Computed values

According to the study of a defect in HSE06 (with r2SCAN's lattice and size correction), interstitial hydrogen (Hᵢ) in KB₅C (#129) has a depth of the defect donor level from the conduction band edge (HSE06 hybrid functional) of 0.19 eV, an acceptor transition level of the defect above the valence band maximum (HSE06) of 1.51 eV, a deepest defect level from the nearest band edge (HSE06) of 0.19 eV and a HSE06 formation energy of H_i⁺ at the VBM (H₂ gas reference) of 1.46 eV. According to the study of a defect in HSE06 (with r2SCAN's lattice and size correction), palladium replacing silver (Pd_Ag) in AgPN₂ (#122) has a depth of the defect donor level from the conduction band edge (HSE06 hybrid functional) of 2.82 eV, an acceptor transition level of the defect above the valence band maximum (HSE06) of 2.58 eV, a deepest defect level from the nearest band edge (HSE06) of 0.78 eV, a peak emission energy E_em of the defect (HSE06) of 2.06 eV and a classical energy barrier for nonradiative capture at the defect, calculated with HSE06 of 2.07 eV. At the the study of a defect in HSE06 (on r2SCAN's structures) level, a sulfur-site vacancy (V_S) in Cu₂BaS₂ (#62) shows a depth of the defect donor level from the conduction band edge (HSE06 hybrid functional) of 1.42 eV, an acceptor transition level of the defect above the valence band maximum (HSE06) of 1.81 eV and a HSE06 energy separation between the deepest anion vacancy level and the nearer band edge of 0.65 eV. According to the study of a defect in HSE06 (with r2SCAN's lattice and size correction), interstitial hydrogen (Hᵢ) in Ga₃In₂Na₅O₁₀ (#12) has a depth of the defect donor level from the conduction band edge (HSE06 hybrid functional) of 0.11 eV, an acceptor transition level of the defect above the valence band maximum (HSE06) of 4.13 eV, a deepest defect level from the nearest band edge (HSE06) of 0.11 eV and a HSE06 formation energy of H_i⁺ at the VBM (H₂ gas reference) of -1.50 eV. At the the study of a defect in HSE06 (in r2SCAN's lattice) level, Mn on Ge's site in GeS2 (I-42d) shows a depth of the defect donor level from the conduction band edge (HSE06 hybrid functional) of 3.51 eV, an acceptor transition level of the defect above the valence band maximum (HSE06) of 1.05 eV and a deepest defect level from the nearest band edge (HSE06) of 1.60 eV. At the the study of a defect in HSE06 (with r2SCAN's lattice and size correction) level, Ag on Sr's site in Sr3Sb2O6 (R-3) shows a depth of the defect donor level from the conduction band edge (HSE06 hybrid functional) of 2.76 eV, an acceptor transition level of the defect above the valence band maximum (HSE06) of 1.29 eV and a deepest defect level from the nearest band edge (HSE06) of 1.29 eV. At the the study of a defect in HSE06 (with r2SCAN's lattice and size correction) level, interstitial hydrogen (Hᵢ) in Pd₃Rb₂S₄ (#69) shows a depth of the defect donor level from the conduction band edge (HSE06 hybrid functional) of 0.84 eV, an acceptor transition level of the defect above the valence band maximum (HSE06) of 2.03 eV, a deepest defect level from the nearest band edge (HSE06) of 0.84 eV and a HSE06 formation energy of H_i⁺ at the VBM (H₂ gas reference) of 0.47 eV. At the the study of a defect in HSE06 (with r2SCAN's lattice and size correction) level, interstitial hydrogen (Hᵢ) in SnCa₂SrTe₄ (#42) shows a depth of the defect donor level from the conduction band edge (HSE06 hybrid functional) of 0.79 eV, an acceptor transition level of the defect above the valence band maximum (HSE06) of 0.62 eV, a deepest defect level from the nearest band edge (HSE06) of 0.62 eV and a HSE06 formation energy of H_i⁺ at the VBM (H₂ gas reference) of 1.34 eV.